r2SCAN+rVV10 gives Co cluster with 6 atoms on Al(111) (without surface reaction) (remark: this method missed its lab check; a larger cell may hold a lower, longer shape; rests on an intact structure that is metastable against reacting with the surface) an energy of the heaped or upright form less the flat-lying form of 0.48 eV.
rev-vdW-DF2 predicts that a 5-atom Bi cluster on monolayer h-BN (unreacted with the surface) (remark: the same calculation in r2SCAN+rVV10 missed its lab check) has an energy of the heaped or upright form less the flat-lying form of -0.83 eV.
rev-vdW-DF2 predicts that the clean GaN(10-10) surface with an adsorbed Mo_3 cluster (without surface reaction) (remark: the same calculation in r2SCAN+rVV10 missed its lab check; rests on an intact structure that is metastable against reacting with the surface) has an energy of the heaped or upright form less the flat-lying form of 0.99 eV.
rev-vdW-DF2 gives the clean MgO(100) surface with an adsorbed Au_6 cluster (without surface reaction) (remark: the same calculation in r2SCAN+rVV10 missed its lab check; a larger cell may hold a lower, longer shape; the flat form isn't level) an energy of the heaped or upright form less the flat-lying form of -0.24 eV.
rev-vdW-DF2 predicts that Fe3 cluster adsorbed on graphene (without surface reaction) (remark: the same calculation in r2SCAN+rVV10 missed its lab check) has an energy of the heaped or upright form less the flat-lying form of -0.14 eV.
r2SCAN+rVV10 gives 4-atom W cluster on a free-standing MoS2 monolayer with 1/16 of the top-layer S atoms removed (without surface reaction) (remark: this method missed its lab check; rests on an intact structure that is metastable against reacting with the surface; the flat form isn't level) an energy of the heaped or upright form less the flat-lying form of -0.69 eV.
r2SCAN+rVV10 predicts that a 2-atom cluster of ruthenium on an α-cristobalite SiO2(101) slab terminated with 4.9 single silanols nm⁻² (without surface reaction) (remark: this method missed its lab check; rests on an intact structure that is metastable against reacting with the surface; the flat form isn't level) has an energy of the heaped or upright form less the flat-lying form of -0.04 eV.
r2SCAN+rVV10 predicts that Pt4 cluster adsorbed on the bare WC(0001) surface with W termination (without surface reaction) (remark: this method missed its lab check; a larger cell may hold a lower, longer shape) has an energy of the heaped or upright form less the flat-lying form of 1.80 eV.